Simulation summary

| compound | space group | theory | theoretical least direct gap [eV] |
|---|---|---|---|
| hexagonal Ge1 Na1 P1 | #186 | HSE06 | 1.96 |